As (Pm-3m) by DFT (PBE) -> electronic DOS in a window of about ±0.2 eV centered on the Fermi energy 0.439 states/eV per atom, ⟨vF⟩ 15.76 10⁵ m/s, G_Hill 39.15 GPa, VRH Young's modulus 101.0 GPa, elastic stiffness coefficient c11 181.9 GPa, elastic stiffness coefficient c12 29.20 GPa; vs experiment: As (R-3m): Young's modulus 75.8 GPa